Computed values

cubic antiperovskite Sr3GeO (Pm-3m)
functional: GGA-PBEsol
formation energy from the elements: -1.47 eV/atom

SnTeS4 (P2/m, #10)
functional: r2SCAN+rVV10+SOC
calculated E_g (direct): 1.253 eV

CuAg (P-6m2, #187)
functional: SevenNet-0 (machine-learned potential)
cell volume per atom: 15.2 Å^3/atom

InGaAlN3 (Cmc21, #36)
functional: GGA-PBEsol
formation energy from the elements: -0.65 eV/atom